Calculated properties

Calculations on orthorhombic AgPtSr2 (Amm2, No. 38) with r²SCAN yield a Sr 4d partial density of states at the Fermi level per eV per Sr atom of 0.40, a Pt 5d partial density of states at the Fermi level per eV per Pt atom of 0.13 and an Ag 4d partial density of states at the Fermi level per eV per Ag atom of 0.020.
With r²SCAN, we obtain for LaIrPt (P-6m2) a La 5d partial density of states at the Fermi level per eV per La atom of 0.024, a La 4f partial density of states at the Fermi level per eV per La atom of 0.013, an Ir 5d partial density of states at the Fermi level per eV per Ir atom of 0.45 and a Pt 5d partial density of states at the Fermi level per eV per Pt atom of 0.22.